{"formula": "GeSi₄Th₃", "sg": "Fdd2, No. 43", "xc": "HSE06", "calculated electronic band gap [eV]": 0.00}
{"formula": "AcLaO₄", "sg": "C2/m, No. 12", "xc": "HSE06", "calculated electronic band gap [eV]": 5.21}
{"formula": "NaAgAl2F8", "sg": "P21/m", "xc": "HSE06", "calculated electronic band gap [eV]": 5.24}
{"formula": "Na₂Rb", "sg": "P6/mmm, No. 191", "xc": "r²SCAN", "calculated electronic band gap [eV]": 0.00}
{"formula": "Bi₂Hf₃₁O₈₈Ti₁₁", "sg": "P1, No. 1", "xc": "r²SCAN", "calculated electronic band gap [eV]": 1.32}
{"formula": "BaP₆Th₅", "sg": "P3̄m1, No. 164", "xc": "r²SCAN", "calculated electronic band gap [eV]": 0.00}
{"formula": "Al₂S₅SiTe₂Tl₄", "sg": "P1̄, No. 2", "xc": "HSE06", "calculated electronic band gap [eV]": 1.50}
{"formula": "Tl2Pb2O3", "sg": "R-3m", "xc": "vdW-DF3-opt2", "calculated electronic band gap [eV]": 0.00}